Q: What does rev-vdW-DF2 give for Hdmap adsorbed on Al/Ni-terminated NiAl(110) (Hdmap: 1-dimethylamino-2-propanol)?
A: The shortest O-Al distance (adsorbate O, surface Al) is 1.98 angstrom, the longest C-C bond length in the adsorbate is 1.54 angstrom, the d(C–O) in the adsorbate is 1.46 angstrom and the longest C–N bond in the adsorbed species is 1.47 angstrom.

Q: What does r2SCAN+rVV10 give for phenol adsorbed on bare α-Al2O3(0001) (non-dissociative adsorption, θ = 0.73 nm⁻²)?
A: The shortest adsorbate–surface O–Al distance is 2.01 angstrom, the largest adsorption-induced change in C-O bond length is 0.047 angstrom and the largest change in C-C bond length on adsorption is 0.013 angstrom.

Q: What does rev-vdW-DF2 give for COOH adsorbed on Al/Rh-terminated RhAl(110)?
A: The shortest O-Al distance (adsorbate O, surface Al) is 1.90 angstrom, the shortest C-Rh distance (adsorbate C, surface Rh) is 2.02 angstrom, the shortest C-Al distance (adsorbate C, surface Al) is 2.50 angstrom, the longest O–C bond in the adsorbed species is 1.33 angstrom and the d(O–H) in the adsorbate is 0.98 angstrom.

Task: estimate the rev-vdW-DF2 result for surface-bound CH₃OH on aluminum-terminated Al₃Ta(110).
Answer: shortest O-Al distance (adsorbate O, surface Al) 2.04 angstrom, longest C–H bond in the adsorbed species 1.10 angstrom, d(C–O) in the adsorbate 1.46 angstrom and d(O–H) in the adsorbate 0.99 angstrom

Q: What does rev-vdW-DF2 give for OSiO adsorbed on Al-terminated γ-TiAl(110)?
A: The shortest O-Al distance (adsorbate O, surface Al) is 1.87 angstrom, the shortest O-Ti distance (adsorbate O, surface Ti) is 2.09 angstrom, the shortest Si-Al distance (adsorbate Si, surface Al) is 2.69 angstrom, the shortest Si-Ti distance (adsorbate Si, surface Ti) is 2.70 angstrom and the longest O–Si bond in the adsorbed species is 1.81 angstrom.

Task: estimate the rev-vdW-DF2 result for SiO adsorbed on Al-terminated Al3Ti(110) (remark: some starts fell apart, so it may be short-lived).
Answer: shortest O-Al distance (adsorbate O, surface Al) 1.91 angstrom, shortest O-Ti distance (adsorbate O, surface Ti) 2.30 angstrom, shortest Si-Al distance (adsorbate Si, surface Al) 2.55 angstrom, shortest Si-Ti distance (adsorbate Si, surface Ti) 2.77 angstrom and d(O–Si) in the adsorbate 1.85 angstrom

Q: What does rev-vdW-DF2 give for COOH adsorbed on Al-terminated θ-CuAl2(001)?
A: The shortest O-Al distance (adsorbate O, surface Al) is 1.90 angstrom, the shortest C-Al distance (adsorbate C, surface Al) is 2.04 angstrom, the longest O–C bond in the adsorbed species is 1.33 angstrom and the d(O–H) in the adsorbate is 0.99 angstrom.

Task: estimate the rev-vdW-DF2 result for CO₂ adsorbed on the Al/Sc termination of Al₃Sc(111).
Answer: shortest O-Al distance (adsorbate O, surface Al) 1.96 angstrom, shortest O-Sc distance (adsorbate O, surface Sc) 2.22 angstrom, shortest C-Al distance (adsorbate C, surface Al) 1.95 angstrom, shortest C-Sc distance (adsorbate C, surface Sc) 2.28 angstrom and longest O–C bond in the adsorbed species 1.36 angstrom